BaCdCu₂P₂ in No. 164; DFT (r2SCAN); density of electronic states g(E) within roughly 0.2 eV on either side of the Fermi level: 0.117 states/eV per atom
Cr₃C₂ in No. 63; optPBE-vdW; density of electronic states g(E) within roughly 0.2 eV on either side of the Fermi level: 0.718 states/eV per atom
Na₆HgSn₂ in No. 12; DFT (PBEsol); density of electronic states g(E) within roughly 0.2 eV on either side of the Fermi level: 0.169 states/eV per atom
Co₂PtAl₃ in No. 65; hybrid DFT (HSE06); density of electronic states g(E) within roughly 0.2 eV on either side of the Fermi level: 0.226 states/eV per atom
Rh6AgCu in C2/m; DFT (PBEsol); density of electronic states g(E) within roughly 0.2 eV on either side of the Fermi level: 1.255 states/eV per atom
Tl2Sc2As2O in I4/mmm; SCAN+rVV10; density of electronic states g(E) within roughly 0.2 eV on either side of the Fermi level: 0.119 states/eV per atom
fcc Cu; optB88-vdW; density of electronic states g(E) within roughly 0.2 eV on either side of the Fermi level: 0.287 states/eV per atom; mean magnitude of the group velocity on the Fermi surface: 11.47 10⁵ m/s; VRH shear modulus G: 57.89 GPa; Hill-averaged Young's modulus: 154.9 GPa; C11: 199.5 GPa; C12: 139.7 GPa [measured: shear modulus = 45.5 GPa (polycrystal, 293 K), Young's modulus = 130 GPa (fcc), C11 = 168 GPa (single crystal, 300 K), C12 = 121 GPa (fcc, single crystal)]
Fe3Pt4Cu in P4/mmm; HSE03; density of electronic states g(E) within roughly 0.2 eV on either side of the Fermi level: 0.460 states/eV per atom; spin polarization around the Fermi energy: -48.46 %; maximum spin magnetic moment on a single atom: 3.536 μB
TiMn2Cd in P4/mmm; DFT (PBEsol) (remark: doubtful); density of electronic states g(E) within roughly 0.2 eV on either side of the Fermi level: 0.790 states/eV per atom; mean magnitude of the group velocity on the Fermi surface: 2.217 10⁵ m/s; spin polarization around the Fermi energy: -82.03 %; maximum spin magnetic moment on a single atom: 2.467 μB
MnIrCoSn in F-43m; LDA (VWN); density of electronic states g(E) within roughly 0.2 eV on either side of the Fermi level: 0.302 states/eV per atom; mean magnitude of the group velocity on the Fermi surface: 5.536 10⁵ m/s; spin polarization around the Fermi energy: 81.08 %; maximum spin magnetic moment on a single atom: 3.372 μB
Ta2Al3 in Cmcm; DFT-LDA; density of electronic states g(E) within roughly 0.2 eV on either side of the Fermi level: 0.575 states/eV per atom
CrNi₅P in No. 123; OFR2; density of electronic states g(E) within roughly 0.2 eV on either side of the Fermi level: 0.830 states/eV per atom; spin polarization around the Fermi energy: 78.38 %; maximum spin magnetic moment on a single atom: 2.574 μB
Bi₂RuAlO₆ in No. 148, +1% isotropic strain within the (0001) plane; DFT (r2SCAN); density of electronic states g(E) within roughly 0.2 eV on either side of the Fermi level: 0.422 states/eV per atom; spin polarization around the Fermi energy: -99.95 %; maximum spin magnetic moment on a single atom: 0.756 μB; E(ε) − E(0): 2.719 meV/atom; average in-plane stress (σxx + σyy)/2 (tensile > 0): 3.970 GPa
Y₃Ru₂Zn₄ in No. 12; r2SCAN+D3(BJ)+SOC; density of electronic states g(E) within roughly 0.2 eV on either side of the Fermi level: 0.570 states/eV per atom
Mn3N in P-6m2; DFT (r2SCAN); density of electronic states g(E) within roughly 0.2 eV on either side of the Fermi level: 0.642 states/eV per atom; mean magnitude of the group velocity on the Fermi surface: 3.512 10⁵ m/s
Te₃As₄ in No. 166, +2.4% biaxial strain in (0001), no Poisson relaxation; r2SCAN+D4; density of electronic states g(E) within roughly 0.2 eV on either side of the Fermi level: 0.065 states/eV per atom
MgIn₂S₃ in No. 164; DFT (PBEsol); density of electronic states g(E) within roughly 0.2 eV on either side of the Fermi level: 0.373 states/eV per atom; VRH shear modulus G: 28.12 GPa; Hill-averaged Young's modulus: 74.21 GPa; C11: 104.3 GPa; C12: 43.76 GPa; C13: 53.63 GPa
A15 Ti₃Ir; GAM; density of electronic states g(E) within roughly 0.2 eV on either side of the Fermi level: 1.311 states/eV per atom
Cu₂GaTiS₄ in No. 82, lattice parameters set to Cu₂GaAlS₄ values; DFT (PBEsol); density of electronic states g(E) within roughly 0.2 eV on either side of the Fermi level: 0.354 states/eV per atom; spin polarization around the Fermi energy: 90.80 %; maximum spin magnetic moment on a single atom: 0.751 μB
Ti₃Te in No. 223; MS-PBEl; density of electronic states g(E) within roughly 0.2 eV on either side of the Fermi level: 1.462 states/eV per atom
Nb₂WAl in No. 123; DFT (r2SCAN); density of electronic states g(E) within roughly 0.2 eV on either side of the Fermi level: 0.658 states/eV per atom; mean magnitude of the group velocity on the Fermi surface: 3.376 10⁵ m/s; VRH shear modulus G: 80.34 GPa; Hill-averaged Young's modulus: 211.4 GPa; C11: 270.2 GPa; C12: 164.0 GPa
Pt₃Ag₂Cu₂ in No. 107; DFT (PBEsol); density of electronic states g(E) within roughly 0.2 eV on either side of the Fermi level: 0.669 states/eV per atom
NbRuSi in No. 189, lattice parameters set to HfRuSi values; DFT (PBEsol); density of electronic states g(E) within roughly 0.2 eV on either side of the Fermi level: 0.962 states/eV per atom
ZrV₂C₂ in No. 166; DFT-LDA; density of electronic states g(E) within roughly 0.2 eV on either side of the Fermi level: 0.452 states/eV per atom